Computed values

LDA predicts that CaFCl (P4/nmm) (+0.75% biaxial strain in the (001) plane) has an energy relative to the unstrained cell of 0.516 meV/atom and a mean in-plane stress, positive in tension of 0.705 GPa.

optB88-vdW gives 1T-HfSe2 (under +1.5% shear between [11-20] and [0001]) an energy relative to the unstrained cell of 0.175 meV/atom and a shear stress of 0.147 GPa.

PET-OMat-S (machine-learned potential) gives rhombohedral CoGe (R-3m) ((11-20) biaxial strain, ε∥ = +1%, ε⊥ = 0) an energy relative to the unstrained cell of 2.813 meV/atom and a mean in-plane stress, positive in tension of 3.395 GPa.

PBE gives HfZr3O8 (C222) (+2.25% biaxial strain in the (001) plane, other dimensions held) an energy relative to the unstrained cell of 15.95 meV/atom and a mean in-plane stress, positive in tension of 7.518 GPa.

MEAM (force field) gives L12 FePd3 (Pm-3m) ((001) biaxial strain, ε∥ = +2.4%, ε⊥ = 0) an energy relative to the unstrained cell of 17.63 meV/atom and a mean in-plane stress, positive in tension of 7.743 GPa.

MEAM (force field) gives FeCo3 (P4/mmm) (-1% biaxial strain in the (001) plane) an energy relative to the unstrained cell of 1.623 meV/atom and a mean in-plane stress, positive in tension of -2.232 GPa.

PET-OMat-S+D3(BJ) (machine-learned potential) gives Na2CaOF2 (P4/mmm) (-1% biaxial strain in the (001) plane) an energy relative to the unstrained cell of 1.086 meV/atom and a mean in-plane stress, positive in tension of -1.101 GPa.

PBEsol gives stannite SnZnAg2Te4 (-4.5% uniaxial deformation along [001]) an energy relative to the unstrained cell of 5.126 meV/atom and a uniaxial stress, positive in tension of -1.062 GPa.

LDA predicts that trigonal Hg2STe (P3m1) ((0001) biaxial strain, ε∥ = +2%, ε⊥ = 0) has an energy relative to the unstrained cell of 8.076 meV/atom and a mean in-plane stress, positive in tension of 2.169 GPa.

HSEsol predicts that tetragonal GaScP2O8 (P-4) (biaxial ε∥ = -2%, (001) plane) (remark: doubtful: it includes the strain energy of another functional's geometry) has an energy relative to the unstrained cell of 1.563 meV/atom.

MACE-MPA-0+D3(BJ) (machine-learned potential) gives hexagonal MoWS4 (P-6m2) ((0001) biaxial strain, ε∥ = +2.4%, ε⊥ = 0) an energy relative to the unstrained cell of 20.76 meV/atom and a mean in-plane stress, positive in tension of 7.281 GPa.

PET-OMAD-S (machine-learned potential) gives ScGaN2 (P4/mmm) (-1.6% uniaxial strain along [100]) an energy relative to the unstrained cell of 3.504 meV/atom and a uniaxial stress, positive in tension of -6.911 GPa.

r2SCAN predicts that hexagonal Rb3As (biaxial ε∥ = +2%, (0001) plane) has an energy relative to the unstrained cell of 3.187 meV/atom and a mean in-plane stress, positive in tension of 0.568 GPa.

PBEsol predicts that β-V2Zn2O7 (C2/m) ((010) biaxial strain, ε∥ = +3%, ε⊥ = 0) has an energy relative to the unstrained cell of 15.26 meV/atom and a mean in-plane stress, positive in tension of 6.901 GPa.

PBEsol gives trigonal Bi2Mg2Sr (P-3m1) (+1.2% uniaxial deformation along [11-20]) an energy relative to the unstrained cell of 0.717 meV/atom and a uniaxial stress, positive in tension of 0.672 GPa.

PBEsol predicts that tetragonal Bi2O2Se (I4/mmm) (uniaxially strained by +4.5% along [001], zero transverse strain) has an energy relative to the unstrained cell of 12.68 meV/atom and a uniaxial stress, positive in tension of 5.024 GPa.